At the DD-PBE0 on HSE06 geometries level, the C_i–S_Si center in Si (charge +1, spin 1/2, about Cs symmetry, nucleus: Si with 1 C at 1.89 Å and 3 Si at 2.34 to 2.43 Å, 1.89 Å from the atom with the most spin) (remark: the isotropic part lacks core polarization) shows an isotropic hyperfine constant a(²⁹Si) of 20.2 MHz and an anisotropic HF interaction constant b for ²⁹Si (defined by A∥ = a + 2b) of 1.06 MHz.

At the HSE06 level, interstitial Ti in 4H-SiC [P63mc] (4H polytype, charge +1, spin 3/2, about C3v symmetry, nucleus: Si with 4 C at 1.88 to 1.89 Å, 3.68 Å from the atom with the most spin, mean of 3 alike) (remark: the isotropic part lacks core polarization) shows an isotropic hyperfine constant a(²⁹Si) of -4.15 MHz and an anisotropic HF interaction constant b for ²⁹Si (defined by A∥ = a + 2b) of -0.42 MHz.